Calculated properties

Q: What does r²SCAN give for La2CoMnO6 (space group C2/m, #12)?
A: The mass density is 6.94 g/cc, the E_compound − E_competing phases is -22 meV per atom and the cohesive energy (E_coh) is 6.11 eV atom⁻¹.

Task: estimate the r2SCAN+rVV10 result for La3BiO (space group Pm-3m, #221).
Answer: mass density 8.29 g/cc, E_compound − E_competing phases 99 meV per atom, cohesive energy (E_coh) 5.33 eV atom⁻¹ and DOS at the Fermi level 1.01 per eV per atom

Q: What does r²SCAN give for Ba3ZnON2 (space group P4/mmm, #123)?
A: The mass density is 5.51 g/cc and the E_compound − E_competing phases is 9 meV per atom.

Task: estimate the r²SCAN result for Ca2VO3 (space group P-3m1, #164).
Answer: mass density 4.07 g/cc, E_compound − E_competing phases 35 meV per atom and cohesive energy (E_coh) 5.77 eV atom⁻¹

Q: What does r²SCAN give for HfSnSi4O12 (space group C2/c, #15)?
A: The mass density is 4.31 g/cc, the E_compound − E_competing phases is 94 meV per atom and the cohesive energy (E_coh) is 6.34 eV atom⁻¹.

Q: What does r²SCAN give for Nd3InC (space group Pm-3m, #221)?
A: The mass density is 6.87 g/cc, the E_compound − E_competing phases is -39 meV per atom and the DOS at the Fermi level is 0.30 per eV per atom.

Q: What does r2SCAN+U+rVV10 give for ferberite (FeWO4) (space group P2/c, #13)?
A: The mass density is 7.54 g/cc and the E_compound − E_competing phases is -84 meV per atom.
When it is measured, the density is 7.51 g/cm³ (ferberite).

Task: estimate the r²SCAN result for Ca2Mn3O8 (space group C2/m, #12).
Answer: mass density 4.16 g/cc, E_compound − E_competing phases -43 meV per atom and cohesive energy (E_coh) 5.34 eV atom⁻¹

Q: What does GGA-PBEsol give for CaAgSn (space group P-6m2, #187)?
A: The mass density is 6.26 g/cc and the DOS at the Fermi level is 0.24 per eV per atom.

Q: What does r²SCAN give for K2HgSiTe4 (space group I-42m)?
A: The mass density is 5.02 g/cc, the E_compound − E_competing phases is -6 meV per atom and the cohesive energy (E_coh) is 2.65 eV atom⁻¹.

Q: What does r2SCAN+rVV10 give for HgCd4Se5 (space group R3m, #160)?
A: The mass density is 6.09 g/cc, the E_compound − E_competing phases is 7 meV per atom and the cohesive energy (E_coh) is 2.58 eV atom⁻¹.

Q: What does r²SCAN give for Co2ZnSi (space group Fm-3m, #225)?
A: The mass density is 8.11 g/cc, the E_compound − E_competing phases is 31 meV per atom, the cohesive energy (E_coh) is 4.14 eV atom⁻¹ and the DOS at the Fermi level is 0.30 per eV per atom.

Task: estimate the r2SCAN+rVV10 result for PmSe (space group P63/mmc, #194).
Answer: mass density 7.09 g/cc, E_compound − E_competing phases 96 meV per atom and DOS at the Fermi level 0.55 per eV per atom

Q: What does r2SCAN+rVV10 give for In3Te2 (space group R-3m, #166)?
A: The mass density is 5.83 g/cc, the E_compound − E_competing phases is 123 meV per atom, the cohesive energy (E_coh) is 2.82 eV atom⁻¹ and the DOS at the Fermi level is 0.39 per eV per atom.

Task: estimate the r2SCAN+rVV10 result for Li3InGe (space group R3m, #160).
Answer: mass density 4.06 g/cc, E_compound − E_competing phases 63 meV per atom, cohesive energy (E_coh) 2.62 eV atom⁻¹ and DOS at the Fermi level 0.16 per eV per atom

Task: estimate the r²SCAN result for TbWFe11 (space group Imm2).
Answer: mass density 9.16 g/cc, E_compound − E_competing phases 59 meV per atom and DOS at the Fermi level 0.62 per eV per atom

Task: estimate the r2SCAN+rVV10 result for Cd(SH)I (space group P63mc).
Answer: mass density 4.69 g/cc, E_compound − E_competing phases 17 meV per atom and cohesive energy (E_coh) 2.56 eV atom⁻¹

Q: What does r2SCAN+rVV10 give for imiterite (Ag2HgS2)?
A: The mass density is 7.88 g/cc, the E_compound − E_competing phases is -4 meV per atom and the cohesive energy (E_coh) is 2.81 eV atom⁻¹.
In the lab, it shows a density of 7.846 g/cm³ (imiterite, calculated from cell, X-ray).

Q: What does r²SCAN give for CaY2Te4 (space group C2/m, #12)?
A: The mass density is 4.90 g/cc, the E_compound − E_competing phases is 0 meV per atom and the cohesive energy (E_coh) is 4.54 eV atom⁻¹.

Q: What does r²SCAN give for Ni3Si (space group P63/mmc, #194)?
A: The mass density is 8.13 g/cc, the E_compound − E_competing phases is 31 meV per atom, the cohesive energy (E_coh) is 5.06 eV atom⁻¹ and the DOS at the Fermi level is 0.49 per eV per atom.
As measured, Ni3Si (Pm-3m) has a density of 7.857 g/cm³ (X-ray).

Q: What does r²SCAN give for HfTi2N4 (space group Pnma, #62)?
A: The mass density is 7.66 g/cc, the E_compound − E_competing phases is 76 meV per atom and the cohesive energy (E_coh) is 6.67 eV atom⁻¹.

Q: What does r2SCAN+rVV10 give for trirutile ZnTa2O6?
A: The mass density is 8.49 g/cc, the E_compound − E_competing phases is 9 meV per atom and the cohesive energy (E_coh) is 6.77 eV atom⁻¹.

Task: estimate the r2SCAN+rVV10 result for ZrMo2O8 (space group Pmn21).
Answer: mass density 3.47 g/cc, E_compound − E_competing phases 46 meV per atom and cohesive energy (E_coh) 6.23 eV atom⁻¹
Measurements on ZrMo2O8 (monoclinic, C2/c) find a density of 4.771 g/cm³ (powder, X-ray density, X-ray diffraction).

Task: estimate the r²SCAN result for Y5CuPb3 (space group P63/mcm, #193).
Answer: mass density 7.70 g/cc, E_compound − E_competing phases 22 meV per atom, cohesive energy (E_coh) 4.31 eV atom⁻¹ and DOS at the Fermi level 0.67 per eV per atom

Q: What does r2SCAN+rVV10 give for M'-YTaO4?
A: The mass density is 7.61 g/cc, the E_compound − E_competing phases is -72 meV per atom and the cohesive energy (E_coh) is 7.63 eV atom⁻¹.
When YTaO4 (M' monoclinic, P2/c) is measured, the density is 7.55 g/cm³ (lightly doped phosphor).

Q: What does r2SCAN+rVV10 give for SrCu4As2 (space group R-3m, #166)?
A: The mass density is 7.03 g/cc, the cohesive energy (E_coh) is 3.93 eV atom⁻¹ and the DOS at the Fermi level is 0.22 per eV per atom.

Q: What does r²SCAN give for MgHf2N3 (space group Pnma, #62)?
A: The mass density is 10.46 g/cc, the E_compound − E_competing phases is 5 meV per atom, the cohesive energy (E_coh) is 6.57 eV atom⁻¹ and the DOS at the Fermi level is 0.15 per eV per atom.

Task: estimate the r²SCAN result for L21 Co2MnSi.
Answer: mass density 7.67 g/cc, E_compound − E_competing phases -67 meV per atom, cohesive energy (E_coh) 4.81 eV atom⁻¹ and DOS at the Fermi level 0.28 per eV per atom

Q: What does r2SCAN+rVV10 give for Tl2Cu2ZrTe4 (space group C222)?
A: The mass density is 7.20 g/cc, the E_compound − E_competing phases is 44 meV per atom and the cohesive energy (E_coh) is 3.70 eV atom⁻¹.

Task: estimate the r²SCAN result for Er2GeO5 (space group P21/c, #14).
Answer: mass density 7.75 g/cc and E_compound − E_competing phases 4 meV per atom
In the lab, Er2GeO5 (phase not stated) shows a density of 7.28 g/cm³.

Q: What does GGA-PBEsol give for GeMoO4 (space group C2/m)?
A: The mass density is 6.34 g/cc, the E_compound − E_competing phases is 30 meV per atom and the DOS at the Fermi level is 0.19 per eV per atom.

Task: estimate the r²SCAN result for Hf3Fe8Zn (space group R3m).
Answer: mass density 10.36 g/cc, E_compound − E_competing phases 42 meV per atom, cohesive energy (E_coh) 4.98 eV atom⁻¹ and DOS at the Fermi level 0.76 per eV per atom